Calculated properties

| Crystal | System | Theory | Remark | Result |
|---|---|---|---|---|
| H-terminated Si(001)-(2×1) with nonrebonded SB steps | reaction BCl3(g) + H* → BCl2* + HCl(g) (exchange with a surface group; the two bonds swap partners) at a surface Si atom at a step's edge, 4.73 nm² cell | RPBE//r2SCAN+rVV10 | not checked against measurements | adsorption energy prior to reaction, negative for binding 0.21 eV; energy of the separated products relative to the separated reactants 1.06 eV; energy change from separated reactants to products still adsorbed on the surface 1.15 eV; product desorption energy -0.09 eV |
| α-quartz SiO2(0001) with 9.7 geminal silanols per nm² | etch step (*O)2SiF2 + H2(g) → (*O)SiHF2 + *OH (H2 breaking the Si-O back bond), 1.44 nm² cell | HSE06-D3(BJ)//r2SCAN+rVV10 with a CCSD(T) cluster correction | not checked against measurements | pre-reaction adsorption energy (negative = favorable) -0.09 eV; energy of reaction (infinitely separated reactants to product) 1.11 eV |